{"compound": "Ba4Pt4Ga6SnPb", "space_group": "P1", "method": "N12", "average DOS within approximately ±0.4 eV of the Fermi level [states/eV per atom]": 0.528}
{"compound": "Ru2Rh3CoAl6", "space_group": "I4/mmm", "system": "neutral ruthenium-on-aluminum antisite (next to 2 Co, 4 Rh and 2 Ru), 24 atoms/cell", "method": "DFT-PBEsol", "average DOS within approximately ±0.4 eV of the Fermi level [states/eV per atom]": 0.429, "spin polarization P close to the Fermi level [%]": -6.78, "max. atomic spin moment ms [μB]": 1.082}
{"compound": "V3Zn3Al", "space_group": "P6_3/m", "method": "GAM", "average DOS within approximately ±0.4 eV of the Fermi level [states/eV per atom]": 0.713}
{"compound": "NiBiTe", "space_group": "Pmn2_1", "method": "DFT-r2SCAN", "average DOS within approximately ±0.4 eV of the Fermi level [states/eV per atom]": 0.514}
{"compound": "Hf2Cr3Mn", "space_group": "R-3m", "system": "tantalum-on-hafnium substitution, 1-in-8 replacement", "method": "DFT-PBEsol", "average DOS within approximately ±0.4 eV of the Fermi level [states/eV per atom]": 0.885}
{"compound": "RuNi2Cu", "space_group": "P-6m2", "method": "DFT-PBEsol", "average DOS within approximately ±0.4 eV of the Fermi level [states/eV per atom]": 1.211}
{"compound": "CaMo2Ge2C", "space_group": "P4/mmm", "method": "BEEF-vdW", "average DOS within approximately ±0.4 eV of the Fermi level [states/eV per atom]": 0.495}
{"compound": "Mg4La2AuAg", "space_group": "Amm2", "system": "tin-on-magnesium substitution (next to 2 Ag, 1 Au, 5 La and 4 Mg), 1-in-16 replacement", "method": "mBEEF", "average DOS within approximately ±0.4 eV of the Fermi level [states/eV per atom]": 0.627}
{"compound": "SrMo6PS7", "space_group": "P1", "system": "two dopants in close proximity", "method": "DFT-PBEsol", "remark": "doubtful: the cells may differ in a second way, such as a distortion that only some of them made, so their differences needn't come from the stated change", "average DOS within approximately ±0.4 eV of the Fermi level [states/eV per atom]": 0.450, "defect pairing energy (negative when pairing is favourable) [eV]": -1.039}
{"compound": "Ti2NiB2", "space_group": "P4/mbm", "system": "manganese-on-nickel substitution, 1-in-8 replacement", "method": "DFT-HSE06", "average DOS within approximately ±0.4 eV of the Fermi level [states/eV per atom]": 0.390}
{"compound": "Sr3Sn4Sb", "space_group": "I4/mcm", "method": "WC", "average DOS within approximately ±0.4 eV of the Fermi level [states/eV per atom]": 0.490}
{"compound": "NbW2Mo5", "space_group": "I4/mmm", "system": "neutral molybdenum-site vacancy (next to 2 Mo, 2 Nb and 4 W), 32 atoms/cell", "method": "r2SCAN+SOC", "average DOS within approximately ±0.4 eV of the Fermi level [states/eV per atom]": 0.523}
{"compound": "Zr3MoSi2", "space_group": "Pmc21", "system": "Cr substituting for Mo, 1 in 4", "method": "DFT-PBEsol", "average DOS within approximately ±0.4 eV of the Fermi level [states/eV per atom]": 0.735, "spin polarization P close to the Fermi level [%]": -2.64, "total magnetization of the cell [μB]": 0.566, "max. atomic spin moment ms [μB]": 1.281}
{"compound": "TiSi2 (titanium disilicide)", "space_group": "P3_212", "system": "niobium-on-titanium substitution, 1-in-9 replacement", "method": "DFT (LDA)", "average DOS within approximately ±0.4 eV of the Fermi level [states/eV per atom]": 0.402}
{"compound": "Hf5SnSb2", "space_group": "C2/c", "system": "indium-on-tin substitution, 1-in-4 replacement", "method": "DFT-PBEsol", "average DOS within approximately ±0.4 eV of the Fermi level [states/eV per atom]": 0.694}
{"compound": "Pd2AuSnSb", "space_group": "P3m1", "system": "aluminum-on-tin substitution, 1-in-6 replacement", "method": "DFT-r2SCAN", "average DOS within approximately ±0.4 eV of the Fermi level [states/eV per atom]": 0.353}
{"compound": "YbPdCu4", "space_group": "F-43m", "system": "calcium-on-ytterbium substitution, 1-in-4 replacement", "method": "DFT-r2SCAN", "remark": "doubtful: the average over energy may be far from the value at the Fermi level itself, and can even change the other way", "average DOS within approximately ±0.4 eV of the Fermi level [states/eV per atom]": 1.703}
{"compound": "Nb4ZnSnC2", "space_group": "P-6m2", "system": "neutral Sn-on-Nb antisite (site 1 of 2), 32-atom cell", "method": "DFT-HSE06", "average DOS within approximately ±0.4 eV of the Fermi level [states/eV per atom]": 0.408}
{"compound": "CaCo2SiGe", "space_group": "I4mm", "system": "neutral germanium-site vacancy, 25 atoms/cell", "method": "DFT-r2SCAN", "average DOS within approximately ±0.4 eV of the Fermi level [states/eV per atom]": 0.586}
{"compound": "TiTaV2Ge2", "space_group": "P4mm", "system": "zirconium-on-tantalum substitution, 1-in-4 replacement", "method": "DFT (LDA)", "average DOS within approximately ±0.4 eV of the Fermi level [states/eV per atom]": 0.541}
{"compound": "BaCu3S3", "space_group": "Pm-3n", "system": "neutral S interstitial, 28-atom cell", "method": "DFT-r2SCAN", "average DOS within approximately ±0.4 eV of the Fermi level [states/eV per atom]": 0.363}
{"compound": "LiTcF6", "space_group": "Fm-3m", "method": "r2SCAN+D3(BJ)-ATM", "remark": "doubtful: the average over energy may be far from the value at the Fermi level itself, and can even change the other way", "average DOS within approximately ±0.4 eV of the Fermi level [states/eV per atom]": 0.996}
{"compound": "Sc5Co2As", "space_group": "Fmmm", "system": "phosphorus-on-arsenic substitution, 1-in-4 replacement", "method": "DFT-r2SCAN", "average DOS within approximately ±0.4 eV of the Fermi level [states/eV per atom]": 0.950}
{"compound": "NbWMoS6", "space_group": "P3m1", "system": "neutral S-on-W antisite, 36-atom cell", "method": "GFN1-xTB (tight binding)", "remark": "doubtful: it relaxed to a cell whose proportions differ from the given one's by over 8%", "average DOS within approximately ±0.4 eV of the Fermi level [states/eV per atom]": 0.454}
{"compound": "ScHfPtPd", "space_group": "F-43m", "system": "neutral Pt vacancy, 32-atom cell", "method": "DFT-PBEsol", "average DOS within approximately ±0.4 eV of the Fermi level [states/eV per atom]": 0.875}
{"compound": "La2VIr4Si3", "space_group": "P-4m2", "method": "OFR2", "average DOS within approximately ±0.4 eV of the Fermi level [states/eV per atom]": 0.649, "spin polarization P close to the Fermi level [%]": -5.36, "max. atomic spin moment ms [μB]": 0.633}
{"compound": "L11 PdAg", "space_group": "R-3m", "system": "neutral Ag-on-Pd antisite, 32-atom cell", "method": "HISS", "average DOS within approximately ±0.4 eV of the Fermi level [states/eV per atom]": 0.254}
{"compound": "La4Si2Sb", "space_group": "I-42d", "system": "bismuth-on-silicon substitution, 1-in-8 replacement", "method": "HISS+SOC", "average DOS within approximately ±0.4 eV of the Fermi level [states/eV per atom]": 0.634}
{"compound": "TaMo3Se8", "space_group": "Pm", "method": "BEEF-vdW", "average DOS within approximately ±0.4 eV of the Fermi level [states/eV per atom]": 0.341}
{"compound": "Zr2GaC", "space_group": "R-3m", "method": "DFT-r2SCAN", "average DOS within approximately ±0.4 eV of the Fermi level [states/eV per atom]": 0.329}
{"compound": "YZr3C2S2", "space_group": "P3m1", "method": "DFT-HSE06", "average DOS within approximately ±0.4 eV of the Fermi level [states/eV per atom]": 0.251}
{"compound": "MgY3Pd2CuAl2", "space_group": "Amm2", "system": "neutral Mg-on-Al antisite, 36-atom cell", "method": "DFT-HSE06", "average DOS within approximately ±0.4 eV of the Fermi level [states/eV per atom]": 0.511}